Computed values

* rhombohedral indium gallium zinc oxide in R3m, No. 160, oxygen monovacancy (V_O), ordered model, neutral defect, O site with 3 Ga and 1 Zn nearest neighbors, orientational average: r²SCAN + T-matrix and Boltzmann transport (remark: this method missed its lab check; the real, disordered material conducts heat much less well; a lower structure may have been missed; this charge state may not be the stable one) lattice thermal conductivity at 300 K (1e17 defects/cm³) 24.8 W/(m K), lattice thermal conductivity at 300 K (1e18 defects/cm³) 24.7 W/(m K), lattice thermal conductivity at 300 K (1e19 defects/cm³) 24.2 W/(m K), lattice thermal conductivity at 300 K (1e20 defects/cm³) 21.2 W/(m K), lattice thermal conductivity at 300 K (1e21 defects/cm³) 13.5 W/(m K)
* HfCl4 adsorption on the pristine TiN(111) slab with Ti termination, molecularly adsorbed at 1.08 per nm²: r²SCAN+rVV10 (remark: the program warned about an electronic state; partly dissociated, with a bond stretched by over 18%; may include a change of the slab's magnetic state; the slab's magnetism is unchecked; the slab's magnetism is probably much exaggerated; at best metastable, as a reacted form is lower in r2SCAN+rVV10) deformation energy of the surface 0.10 eV, deformation energy of the adsorbate 3.27 eV, interaction energy of the deformed adsorbate and surface -7.28 eV, nonlocal dispersion term of the adsorption energy -0.70 eV, zero-point energy change on adsorption 0.02 eV, highest harmonic wavenumber of the adsorbate 346 cm-1